Computed values

When S4TaZr (space group P2/m) is calculated with r2SCAN+D3(BJ)-ATM+SOC, the DOS near E_F (about ±0.4 eV) is 0.379 states/eV per atom.